With r²SCAN+SOC, we obtain for triclinic Al₃Ru₅Ta₂ (P1̄) a density of states within about 0.4 eV of the Fermi level of 0.380 states/eV per atom.

Calculations on the point defect Sn(Ni) in L10 FeNi (doped with 12.5% tin) with DFT-PBEsol yield a density of states within about 0.4 eV of the Fermi level of 0.865 states/eV per atom, a spin polarisation near the Fermi level of -34.74 %, a net spin moment of the cell of 23.71 μB and a largest spin moment on one atom of 2.511 μB.

With r²SCAN+SOC, we obtain for the point defect Ta(Y) in hexagonal Ir₂Y (P6₃/mmc) (doped with 25% tantalum) a density of states within about 0.4 eV of the Fermi level of 0.684 states/eV per atom.

With DFT (r2SCAN), we obtain for ZrNb2Ti3Ge2Si (Amm2) a density of states within about 0.4 eV of the Fermi level of 0.496 states/eV per atom and an energy of mixing from Zr3Ti3Ge2Si and Nb3Ti3Ge2Si in the P-62m structure of -12.12 meV/atom.

Calculations on N substituting for O in In6O (R-3m) (1 in 4) with DFT-PBEsol yield a density of states within about 0.4 eV of the Fermi level of 0.396 states/eV per atom.

With rev-vdW-DF2, we obtain for the point defect Pt(Mo) in A15 SnMo₃ (1 out of 24) a density of states within about 0.4 eV of the Fermi level of 0.625 states/eV per atom.

With HSEsol, we obtain for the point defect Al(Co) in a sheet of PtCoSe₄ (1 out of 6) a density of states within about 0.4 eV of the Fermi level of 0.308 states/eV per atom.

Calculations on Pb substituting for Ru in B2 TiRu (Pm-3m) (25% Pb) with DFT (LDA) yield a density of states within about 0.4 eV of the Fermi level of 0.884 states/eV per atom.

With DFT-PBEsol, we obtain for orthorhombic Y₄BSeS₂ (Cmmm) a density of states within about 0.4 eV of the Fermi level of 0.297 states/eV per atom, a shear modulus (Hill average) of 61.06 GPa, a Young's modulus (Hill average) of 149.7 GPa, a highest zone-centre vibration of the computed cell of 450.9 cm⁻¹, an energy of mixing from Y4BSe3 and Y4BS3 in the Cmmm structure of -20.25 meV/atom and a Poisson's ratio (Hill average) of 0.226.

With DFT-PBEsol, we obtain for the neutral point defect Agᵢ in rock-salt InAs (Fm3̄m) (cell size N_atoms = 32) (remark: doubtful) a density of states within about 0.4 eV of the Fermi level of 0.488 states/eV per atom.

Calculations on the point defect Tl(Ga) in triclinic Al₈Ga₂V (P1̄) (1 out of 6) with DFT-PBEsol yield a density of states within about 0.4 eV of the Fermi level of 0.436 states/eV per atom.

Calculations on trigonal NbTa₂HfN₄ (P3m1) with DFT (r2SCAN) yield a density of states within about 0.4 eV of the Fermi level of 0.229 states/eV per atom.

Calculations on As substituting for Ge (site 1 of 13) in SnGe13C2 (Cm) (1 in 39) with DFT-PBEsol yield a density of states within about 0.4 eV of the Fermi level of 0.202 states/eV per atom.

Calculations on rhombohedral Ti₅Si (R32) with DFT-PBEsol yield a density of states within about 0.4 eV of the Fermi level of 0.990 states/eV per atom.

With r²SCAN+SOC, we obtain for La3PdAl3Si2 (P31m) a density of states within about 0.4 eV of the Fermi level of 0.456 states/eV per atom.

With BEEF-vdW, we obtain for the point defect C(O) (site 2 of 2) in tetragonal Nb₄O₅ (P4₂/nmc) (1 out of 20) a density of states within about 0.4 eV of the Fermi level of 0.397 states/eV per atom.

With r²SCAN+rVV10, we obtain for the point defect N(O) in monoclinic Zr₃C₂O (C2/m) (1 out of 6) a density of states within about 0.4 eV of the Fermi level of 0.246 states/eV per atom.

With HSE12s, we obtain for InCuGa2O4 (P-1) a density of states within about 0.4 eV of the Fermi level of 0.049 states/eV per atom.

With optB88-vdW, we obtain for hexagonal BiCuSr (P6̄m2) a density of states within about 0.4 eV of the Fermi level of 0.245 states/eV per atom.

Calculations on the point defect Si(Au) in fluorite-type In₂Au (1 out of 8) with DFT (r2SCAN) yield a density of states within about 0.4 eV of the Fermi level of 0.330 states/eV per atom.

Calculations on Al substituting for Si in Pt3Si (C2/m) (1 in 8) with hybrid DFT (HSE06) yield a density of states within about 0.4 eV of the Fermi level of 0.253 states/eV per atom.

Calculations on the neutral point defect V(Sb) (site 1 of 3) in monoclinic Y₆AsSb₅ (C2/m) (cell size N_atoms = 36) with mTASK yield a density of states within about 0.4 eV of the Fermi level of 0.128 states/eV per atom.

With DFT-PBEsol, we obtain for P substituting for S in In5Te2Se2S (R3m) (1 in 4) a density of states within about 0.4 eV of the Fermi level of 0.407 states/eV per atom.

With MS0, we obtain for the point defect Sc(Ca) in tetragonal Rh₂CaSrGe₂ (P4mm) (1 out of 4) a density of states within about 0.4 eV of the Fermi level of 0.507 states/eV per atom.

With DFT-PBEsol, we obtain for the point defect Al(Ge) in orthorhombic NiCoGe₄ (Fmmm) (1 out of 16) a density of states within about 0.4 eV of the Fermi level of 0.389 states/eV per atom.

With hybrid DFT (HSE06), we obtain for orthorhombic NbTiZrScC₄ (Imma) a density of states within about 0.4 eV of the Fermi level of 0.125 states/eV per atom and an energy of mixing from ScZr2NbC4 and ScTi2NbC4 in the Imma structure of 42.84 meV/atom.

With DFT-PBEsol, we obtain for the neutral point defect V(C) (next to 1 Mo, 2 Ti and 3 Zr) in monoclinic MoTiZr₂C₄ (C2/m) (cell size N_atoms = 32) a density of states within about 0.4 eV of the Fermi level of 0.311 states/eV per atom.

With HSE12, we obtain for the neutral point defect V(Si) (10-fold site) in orthorhombic Mn₆B₂Si (Immm) (cell size N_atoms = 36) a density of states within about 0.4 eV of the Fermi level of 0.311 states/eV per atom, a spin polarisation near the Fermi level of -12.21 %, a net spin moment of the cell of 73.99 μB and a largest spin moment on one atom of 3.438 μB.

With hybrid DFT (HSE06), we obtain for the neutral point defect V(Ni) in tetragonal Au₄NiMg₂ (I4/mmm) (cell size N_atoms = 28) a density of states within about 0.4 eV of the Fermi level of 0.272 states/eV per atom.

With HSE12s, we obtain for the point defect P(As) (next to 2 As and 8 V) in monoclinic V₅As₃ (C2/c) (1 out of 12) a density of states within about 0.4 eV of the Fermi level of 0.446 states/eV per atom.

With r²SCAN+SOC, we obtain for the neutral point defect V(Ti) (next to 4 Ni, 6 Si and 2 Ti) in monoclinic Ni₃Ti₃HfSi₅ (Pm) (cell size N_atoms = 24) a density of states within about 0.4 eV of the Fermi level of 0.579 states/eV per atom.

Calculations on the neutral point defect V(Cu) in tetragonal Al₂Cu₂Ag (P4/mbm) (cell size N_atoms = 40) with DFT (r2SCAN) yield a density of states within about 0.4 eV of the Fermi level of 0.235 states/eV per atom.